HSE06 on r2SCAN geometries run on amorphous In-Ga oxide (In:Ga = 1:1), In atom (bonded to 5 O; to 6 O without the defect; 2.40 Å from the defect) at an O vacancy holding one H (charge +1; as H on metal; the missing O was bonded to 3 In and 1 Ga; nearest metals Ga at 1.8 Å, In at 2.3 Å, In at 2.4 Å, Ga at 3.2 Å and In at 3.3 Å) (remark: such values missed their lab check, which had only other elements; a learned potential made the glass) finished: quadrupole coupling C_Q of ¹¹⁵In = -141 MHz